model native oxide of Mo: a-MoO3, 4.1 OH nm⁻², reaction O-H* + MoO2Cl2 → O-MoO2Cl* + HCl at a full inhibitor layer of (dimethylamino)trimethylsilane (bound by SiMe3(NMe2) + H* → SiC3H9* + C2H7N; 2.7 per nm²), in-plane cell area 1.46 nm²
functional: optB88-vdW//r2SCAN+rVV10
remark: not checked against measurements; a surface atom is drawn up, over an unknown barrier; from a constrained structure, not a true saddle; one patch of a glass that a learned potential made; the products lie above the transition state
ETS relative to the separated reactants: -0.18 eV
change in transition-state energy on inhibition, inhibited minus uninhibited, most favourable site on each surface: -0.18 eV

amorphous SiO2 surface bearing 4.1 OH groups per nm², reaction Ru(PhEt)(Et-chd) → Ru(PhEt)* + Et-chd (Ru(PhEt)(Et-chd) = (1-ethyl-1,4-cyclohexadiene)(ethylbenzene)ruthenium) at a full inhibitor layer of bis(dimethylamino)dimethylsilane (bound by SiMe2(NMe2)2 + H* → SiC4H12N* + C2H7N; 2.1 per nm²), less one molecule per cell,, in-plane cell area 1.45 nm²
functional: HSE06-D3(BJ)//r2SCAN+rVV10
remark: not checked against measurements; from a constrained structure, not a true saddle; one patch of a glass that a learned potential made; the constraint may raise the top; the products lie above the transition state; the reference layer relaxed to a lower form; the slab has a lower form
ETS relative to the separated reactants: 2.14 eV
change in transition-state energy on inhibition, inhibited minus uninhibited, most favourable site on each surface: 1.78 eV

clean (111) surface of copper, reaction HfI4 → HfI3* + I* at a full inhibitor layer of butanethiol (bound by BuSH → C4H9S* + ½ H2; 6.1 per nm²), in-plane cell area 1.48 nm²
functional: optB88-vdW//r2SCAN+rVV10
remark: not checked against measurements; a higher saddle may lie on the way; an inhibitor lifts off the surface, over an unknown barrier; an unconfirmed saddle; includes a rearrangement of the surface; the inhibitors move aside, over an unknown barrier
ETS relative to the separated reactants: 1.38 eV
activation energy Ea referenced to the adsorbed state: 1.96 eV
change in transition-state energy on inhibition, inhibited minus uninhibited, most favourable site on each surface: 3.34 eV

amorphous HfO2 surface bearing 6.7 OH groups per nm², reaction [C2H3O2]* + Hf(NEtMe)4 → NEtMe* + [C2H3O2]Hf(NEtMe)3* (Hf(NEtMe)4 = tetrakis(ethylmethylamido)hafnium) at a full inhibitor layer of acetic acid (bound by AcOH + OH* → C2H3O2* + H2O; 6.7 per nm²), less one molecule per cell,, in-plane cell area 1.19 nm²
functional: HSE06-D3(BJ)//r2SCAN+rVV10
remark: not checked against measurements; an unconfirmed saddle; one patch of a glass that a learned potential made
ETS relative to the separated reactants: 1.14 eV

amorphous Si3N4 surface with 4.3 NH2 nm⁻² and 4.3 NH nm⁻², reaction [C2F3O2]* + Ru(EtCp)2 → EtCp* + [C2F3O2]Ru(EtCp) (Ru(EtCp)2 = bis(ethylcyclopentadienyl)ruthenium) at a full inhibitor layer of CF3COOH (bound by CF3COOH + NH2* → C2O2F3* + NH3; 3.4 per nm²), in-plane cell area 1.16 nm²
functional: optB88-vdW//r2SCAN+rVV10
remark: not checked against measurements; a structure isn't fully relaxed; from a constrained structure, not a true saddle; its edge-sharing tetrahedra may be unusually reactive; one patch of a glass that a learned potential made; other bonds change too; the slab has a lower form
ETS relative to the separated reactants: 4.74 eV
activation energy Ea referenced to the adsorbed state: 5.70 eV

clean (0001) surface of ruthenium, reaction Ru(EtCp)2 → C14H17Ru* + H* (by C-H scission; Ru(EtCp)2 = bis(ethylcyclopentadienyl)ruthenium), in-plane cell area 1.01 nm²
functional: rev-vdW-DF2//r2SCAN+rVV10
remark: r2SCAN+rVV10 missed its lab check on barriers; a higher saddle may lie on the way; crowded by its periodic images
ETS relative to the separated reactants: -1.83 eV

fluorosilicate glass (SiOF) with 7 atomic percent fluorine (model composition Si36F8O68), reaction Si-O + NH3 → Si-NH2 + H-O of one molecule with one Si-O bond, lowest among the bonds of this kind examined
functional: rev-vdW-DF2 on r2SCAN+rVV10 geometries
remark: barely checked against measurements; the glass is a bond-switching model; probably about 0.2 eV too low, to judge by coupled cluster on molecules
transition state energy ETS (referenced to the free gas and pristine glass): 0.28 eV

clean (110) surface of tungsten, reaction ZrCl4 → ZrCl3* + Cl* at a full inhibitor layer of butanethiol (bound by BuSH → C4H9* + S* + ½ H2; 2.7 per nm²), in-plane cell area 1.48 nm²
functional: optB88-vdW//r2SCAN+rVV10
remark: not checked against measurements; the inhibitors move aside, over an unknown barrier; the top may be a constrained point on the way into the layer
ETS relative to the separated reactants: -0.45 eV